DFT results

compound & symmetry & case & theory & volume [Å³/atom] \\
\hline
sodium indium sulfide Na$_{2}$In$_{2}$S$_{3}$ & C2/m, No. 12 & - & PBE & 25.5 \\
hafnium zirconium titanium oxide HfZrTi$_{2}$O$_{8}$ & Amm2, No. 38 & - & MACE-MPA-0 (machine-learned potential) & 10.9 \\
NaAuClBr & R3m & - & r2SCAN & 28.8 \\
Cd$_{6}$S$_{4}$SeTe & P3m1, No. 156 & - & Stillinger-Weber (force field) & 26.7 \\
Ga3AlN4 & Cm & +3% biaxial strain in the (001) plane & PBE & 11.9 \\
Cd-Al compound CdAl$_{4}$ & R-3m, No. 166 & +1% uniaxial strain along [11-20] & SevenNet-l3i5 (machine-learned potential) & 18.4 \\
In$_{2}$GaSb$_{2}$Bi & Imm2, No. 44 & -1.5% uniaxial strain along [001] & LDA & 32.9 \\
Ga$_{5}$AlN$_{5}$P & P3m1, No. 156 & +3% biaxial strain in the (0001) plane & PET-OMAD-S (machine-learned potential) & 13.0 \\
ordered Ta$_{0.25}$Nb$_{0.75}$C & Pm-3m, No. 221 & - & SevenNet-0 (machine-learned potential) & 11.4 \\
ordered Sc$_{0.8}$In$_{0.2}$N & R-3m, No. 166 & +0.75% uniaxial strain along [11-20] & PET-MAD-S 1.6 (machine-learned potential) & 11.6 \\
CrSSe & P3m1 & -1.5% biaxial strain in the (0001) plane & rev-vdW-DF2 & 18.1 \\
strontium barium magnesium antimonide SrBaMg$_{4}$Sb$_{4}$ & P2/m, No. 10 & - & PBEsol+U & 30.8 \\
barium calcium zirconium oxide BaCaZr$_{2}$O$_{6}$ & Pmm2, No. 25 & - & SevenNet-l3i5 (machine-learned potential) & 15.0 \\
lanthanum bismuth aluminum oxide LaBi$_{2}$AlO$_{6}$ & R3, No. 146 & - & PBEsol & 14.2 \\
Ba2ZrTiO6 & P4mm & +1% uniaxial strain along [100] & LDA & 13.4 \\
InGaPAs & Cm & - & LDA & 23.5 \\